r2SCAN+rVV10 run on amorphous SiO2 with 4.1 OH per 100 Å² of surface, MoOCl4 adsorbed on a full inhibitor layer of bis(dimethylamino)dimethylsilane (bound by SiMe2(NMe2)2 + H* → SiC4H12N* + C2H7N; 2.1 per nm²), less one molecule per cell,, 1.45 nm² supercell (remark: not checked against measurements; one patch of a glass that a learned potential made; the adsorbed precursor is ionized, so this holds only at about one per cell; the reference layer relaxed to a lower form; the slab has a lower form) finished: adsorption energy for molecular (undissociated) adsorption, negative if favorable = -0.78 eV
DD-RSH-CAM run on β-silicon nitride [P63/m, no. 176], bromine incorporated on the nitrogen sublattice, Wyckoff position 2c, coordinated by 3 Si at an average distance of 1.73 Å finished: nearest-neighbour distance dNN of Br (neighbour: Si), charge +2 = 2.30 Å, off-center distance of the Br dopant, charge state +2 = 0.01 Å, nearest-neighbour distance dNN of Br (neighbour: Si), charge +1 = 2.23 Å, off-center distance of the Br dopant, charge state +1 = 0.16 Å, nearest-neighbour distance dNN of Br (neighbour: Si), charge 0 = 2.22 Å, off-center distance of the Br dopant, charge state 0 = 0.21 Å
harmonic transition-state theory on r2SCAN+rVV10//rev-vdW-DF2 run on H atom transfer from adsorbed CHCCHC to the Al-terminated θ-CuAl2(001) surface, leaving CHCCC* (remark: the same calculation in rev-vdW-DF2 missed its lab check on barriers; the surface itself rearranges) finished: log10 of the forward rate constant in s⁻¹ at 200 °C = 2.7, log10 of the forward rate constant in s⁻¹ at 300 °C = 4.6, log10 of the forward rate constant in s⁻¹ at 400 °C = 6.0
DFT-PBEsol run on S at the coincidence interface of Ir(111) with Si-terminated 3C-SiC(111), one solute atom per 0.77 nm², matched at 4:3 surface cells, rotated by 30°, SiC strained by 1.9% and 1.9% (remark: the same calculation in r2SCAN missed its lab check; an idealized interface, with no sites tried inside the SiC; the conductor would break within itself first) finished: Rice-Wang change in cleavage work per impurity atom (negative when embrittling), impurity left on the Ir side of the cleaved interface = -3.84 eV
harmonic transition-state theory on optB88-vdW//rev-vdW-DF2 run on reaction HF* + O* → OH* + F* on Rh(211) (remark: the same calculation in rev-vdW-DF2 missed its lab check on barriers; a lower minimum lies just before the saddle) finished: common logarithm of the rate constant of the forward reaction in s⁻¹ per site, at 200 °C and unit coverages = 12.6, common logarithm of the rate constant of the forward reaction in s⁻¹ per site, at 300 °C and unit coverages = 12.3, common logarithm of the rate constant of the forward reaction in s⁻¹ per site, at 400 °C and unit coverages = 12.1
a collision-limit estimate on ωB97M(2)//PBE0-D3(BJ) run on gas-phase reaction Zn(OAc)2 → Zn(OAc) + OAc (remark: not checked against measurements) finished: common logarithm of an upper bound on the high-pressure-limit rate constant in s⁻¹ at 200 °C = -28.5, common logarithm of an upper bound on the high-pressure-limit rate constant in s⁻¹ at 300 °C = -20.0, common logarithm of an upper bound on the high-pressure-limit rate constant in s⁻¹ at 400 °C = -14.1
DFT (LDA) run on polar orthorhombic (Pca21) Hf0.5Zr0.5O2 with Al on 6.25% of the cation sites and W on 3.12% of the cation sites, mechanically free, single Zr15Hf14Al2WO64 SQS, monodomain, long axis as 1, polarization as 3, sign of P taken from the fluorite reference (remark: not checked against measurements) finished: d33,f (clamped film, along c) = -4.75 pm/V
r2SCAN+rVV10 on rescaled rev-vdW-DF2 geometries run on N in place of one Si atom in the top plane of the Si-terminated MnP-type RhSi(011) surface, axes b < a < c, N relaxes off the site (remark: the same calculation in rev-vdW-DF2 missed its lab check on pure metals; metastable, as the impurity lies lower away from the site) finished: substitution energy of N for Si (N referenced to gas-phase NH3 minus 3/2 H2, Si to solid Si) = 3.92 eV, solute segregation energy (zero at the corresponding site 4.2 Å deep, negative where this site is more stable) = -0.89 eV